DFT results

[HSE06 on r2SCAN geometries] InGaZnO4 in a low-density amorphous state at 5.53 g/cm³, O atom (bonded to 2 In and 1 Ga at 1.83 to 2.13 Å), pristine structure from quench run 2 (remark: such values missed their lab check; a learned potential made the glass): C_Q(¹⁷O) = 4.62 MHz